DFT results

| crystal | space group | system | functional | remark | result |
|---|---|---|---|---|---|
| AuCuMgPd | Pmmm | - | r2SCAN | - | total EPC strength λ 0.119; average distance an electron travels between collisions at 300 K 37.49 nm |
| BaF5La | C2/c | - | r2SCAN | - | volume 16.5 Å^3/atom |
| GaAl3N2P2 | Pm | - | evGW@r2SCAN | - | calculated band-gap energy 2.12 eV |
| AsScSe3 | P21/m | - | PBEsol | - | ⟨d_NN⟩ (As site, 6-fold coordination) 2.712 Å |
| vacancy-ordered double perovskite Br6Cs2Pt | Fm-3m | - | PBEsol | - | volume 33.3 Å^3/atom |
| Ga3Pd2Sc3Si | P-62m | - | LDA | doubtful | electronic DOS in a window of about ±0.2 eV centered on the Fermi energy 0.384 states/eV per atom |
| CGeSi2 | P-4m2 | -1.5% uniaxial strain along [100], other dimensions held | GFN1-xTB (tight binding) | - | lowest zone-center optical phonon frequency (negative if imaginary) 81.53 1/cm |
| PdS2Sn | R-3m | - | PBEsol | - | direction-averaged ρλ 9.164 10⁻¹⁶ Ω m²; ρλ figure of merit for basal-plane transport 9.292 10⁻¹⁶ Ω m²; bulk resistivity × MFP, c direction 8.918 10⁻¹⁶ Ω m²; Poisson's ratio (Hill) 0.351; longitudinal sound velocity v_l (polycrystalline) 4.554 km/s; polycrystalline shear wave velocity 2.180 km/s |